Computed values

crystal, case, method, remark, result
"amorphous Si3N4, surface groups: 4.3 NH2/nm² + 4.3 NH/nm²", "reaction C2H5S2* + H* → ethanedithiol at a full inhibitor layer of 1,2-ethanedithiol (bound by ethanedithiol + NH2* → C2H5S2* + NH3; 3.4 per nm²), 1.16 nm² supercell", HSE06-D3(BJ)//r2SCAN+rVV10, r2SCAN+rVV10 missed its lab check on layers' densities and losses; a lower path may exist; its edge-sharing tetrahedra may be unusually reactive; one patch of a glass that a learned potential made; the products lie above the transition state; the reference surface relaxed to a lower form; the slab has a lower form, activation energy barrier 2.48 eV
amorphous SiO2 with a surface OH concentration of 4.1 × 10¹⁴ cm⁻², "etch step (*O)2Si(OH)2 + H2O(g) + H2O(g) → (*O)Si(OH)3 + *OH + H2O(g) (H2O breaking the Si-O back bond, with a second H2O as the proton's relay; once the site has reacted with 1 H2O), Si site, reactant r(Si-O) = 1.62, 1.63, 1.63, 1.64 Å, rupture of the 1.63 Å bond, A_cell = 1.45 nm²", RPBE//r2SCAN+rVV10, "r2SCAN+rVV10 missed its lab check on barriers; a higher saddle may lie on the way; one patch of a glass that a learned potential made; one site of one small amorphous model; the surface is metastable, as it has a lower form", activation energy E_a with respect to the adsorbed reactant state 1.67 eV; ΔE_TS vs. isolated reactants 0.78 eV; reverse barrier from the adsorbed products 1.23 eV
"hydroxylated monoclinic HfO2(-111), with 2.3 terminal OH and 2.3 bridging OH per nm²", "reaction O-H* + Hf(MeCp)2Me(OMe) → O-Hf(MeCp)2(OMe)* + CH4 (first ligand exchange), 1.31 nm² cell", HSE06-D3(BJ)//r2SCAN+rVV10, r2SCAN+rVV10 missed its lab check on barriers; a higher saddle may lie on the way; other bonds change too, "energy barrier measured from the adsorbed state 0.83 eV; energy of the transition state above the separated reactants -1.02 eV; reverse barrier from the adsorbed products 2.21 eV; overall activation energy, largest rise from any state to a later one, with desorption included 0.83 eV"
Si0.5Ge0.5(100)(2×1) with two F per dimer (one on each atom), "etch step (*Si)2SiF2 + HF(g) → (*Si)SiF3 + *SiH (HF breaking the Si-Si back bond; once the site has reacted with 1 F2), reacting Si initially bonded to two F (1.59, 1.59 Å) and two Si (2.33, 2.34 Å), breaking the 2.34 Å bond, cell area 1.22 nm²", r2SCAN+rVV10, this method missed its lab check on barriers; one random arrangement of the alloy, activation energy E_a with respect to the adsorbed reactant state 1.50 eV; ΔE_TS vs. isolated reactants 0.96 eV; reverse barrier 2.27 eV
"Si(110), with one H on each top Si atom", "reaction Si-H* + SiMe3(NMe2) → Si-NMe2* + SiHMe3 (SiMe3(NMe2) = (dimethylamino)trimethylsilane), 1.25 nm² cell", ωB97M-V//r2SCAN+rVV10, r2SCAN+rVV10 missed its lab check on barriers, reaction barrier from the adsorbed state 2.37 eV; saddle-point energy relative to the isolated reactants 1.84 eV
(110) face of rutile TiO2 without adsorbates, "etch step *OH + *OH → *O + H2O(g) (H2O forming from OH and a neighbouring OH; once the site has reacted with 2 HF), 1.15 nm² surface cell", HSE06-D3(BJ)//r2SCAN+rVV10, not checked against measurements; sensitive to the slab's thickness; the initial surface may have a lower form, activation energy E_a 1.45 eV; reverse barrier from the adsorbed products 0.90 eV
otherwise H-covered Ge(110), "reaction SiH2Cl2(g) → SiHCl2* + H* (dissociative adsorption) at two bonded surface atoms (bare Ge and bare Ge), 1.36 nm² cell", RPBE//r2SCAN+rVV10, r2SCAN+rVV10 missed its lab check on barriers, energy barrier measured from the adsorbed state 0.86 eV; energy of the transition state above the separated reactants 1.11 eV; reverse barrier 1.77 eV; energetic span of the reaction path (largest rise from any state to a later one) 1.11 eV
clean GaAs(001)-(2×4)β2, "reaction PH3(g) → PH2* + H* (dissociative adsorption; PH2 goes to the Ga atom and H to the As atom) at a threefold atom at the trench's edge and the dimer atom that it bears (bare Ga and bare As), 2.55 nm² surface cell", rev-vdW-DF2//r2SCAN+rVV10, r2SCAN+rVV10 missed its lab check on barriers, energy barrier measured from the adsorbed state 1.18 eV; energy of the transition state above the separated reactants 0.52 eV; reverse barrier 1.08 eV
amorphous Al2O3 with 7.2×10¹⁴ OH/cm², "reaction O-H* + Mo(PhEt)2 → O-Mo(PhEt)(PhEt·H)* (Mo(PhEt)2 = bis(ethylbenzene)molybdenum) at a full inhibitor layer of butylphosphonic acid (bound by BuPO3H2 + OH* → PC4H10O3* + H2O; 5.4 per nm²), 1.11 nm² supercell", HSE06-D3(BJ)//r2SCAN+rVV10, "not checked against measurements; a surface atom is drawn up, over an unknown barrier; crowded by its periodic images; from a constrained structure, not a true saddle; one patch of a glass that a learned potential made; the reference layer relaxed to a lower form; the slab has a lower form", reaction barrier from the adsorbed state 16.31 eV
"H-covered (000-1) surface of the 4H polytype of SiC, with bilayer steps", "reaction AlCH3(g) + H* → AlH(CH3)* (insertion in a surface bond) at a surface Si atom at a step's edge, 2.62 nm² surface cell", rev-vdW-DF2//r2SCAN+rVV10, not checked against measurements, energy barrier measured from the adsorbed state 1.19 eV; energy of the transition state above the separated reactants 0.76 eV; reverse barrier 1.84 eV
bare copper(110), "reaction BuSH → SBu* + H* (by S-H scission; BuSH = butanethiol), 1.08 nm² supercell", RPBE//r2SCAN+rVV10, r2SCAN+rVV10 missed its lab check on barriers, reaction barrier from the adsorbed state 0.40 eV; saddle-point energy relative to the isolated reactants 0.45 eV
"clean Ge0.875Sn0.125(001)-2×1, strained to the lattice of Ge (−1.9%)", "reaction PH3(g) → PH2* + H* (dissociative adsorption) at the two atoms of one dimer (bare Ge and bare Ge), 2.56 nm² cell", rev-vdW-DF2//r2SCAN+rVV10, r2SCAN+rVV10 missed its lab check on barriers; one random arrangement of the alloy, energy barrier measured from the adsorbed state 0.90 eV; energy of the transition state above the separated reactants 0.10 eV; reverse barrier 1.25 eV